## AlN(0001), with three F for every four top Al atoms, surface Al atom (bonded to H and 3 N; 1.9 Å below the adsorbate-free surface's top heavy atom) beside intact adsorbed SiH4, coverage 1.00 per nm²
PBEsol ΔSCF on r2SCAN+rVV10 geometries results
remark: its lab check passed, but had no case like this; the slab has an unscreened polarization field; the slab's own field lowers the top's lines by roughly 0.55 eV against the substrate's; a bond of the surface opens
ΔBE(Al 2p3/2) vs. the substrate peak: 0.24 eV

## pristine surface of amorphous Al$_{2}$O$_{3}$, surface Al atom (bonded to 3 O, and to Cl of the adsorbate; 0.2 Å below the adsorbate-free surface's top heavy atom) beside intact adsorbed ZrCl4, coverage 0.90 per nm²
HSE06 ΔSCF on r2SCAN+rVV10 geometries results
remark: its lab check passed, but had no case like this; one small patch, and a learned potential made the glass; at best metastable, as a reacted form is lower
ΔBE(Al 2p3/2) vs. the substrate peak: 0.07 eV